Computed values

ZrSi2 (Cmcm), Cl migration by the interstitial mechanism, at rest Cl takes a site of Si and pushes that atom out by PBEsol on rescaled r2SCAN geometries (remark: not checked against measurements; reaching this path from the most stable site may cost more) → [100] migration barrier ΔE_mig without zero-point vibrational energy (ZPVE) 1.19 eV, Em along [100] (incl. r2SCAN ZPE) 1.18 eV